First-principles data

Crystal, Case, Theory, Remark, ¹⁷O quadrupole coupling constant (C_Q) [MHz], Electric field gradient asymmetry parameter
amorphous InGaZnO4, "O atom (bonded to 1 In, 1 Ga and 2 Zn; 3.84 Å from the defect) at an O vacancy (charge 0; the missing O was bonded to 2 Ga and 1 Zn; nearest metals In at 2.1 Å, Zn at 2.1 Å, Ga at 2.2 Å, Ga at 2.9 Å and In at 3.2 Å)", r2SCAN meta-GGA, such values missed their lab check; a learned potential made the glass, 1.48, 0.59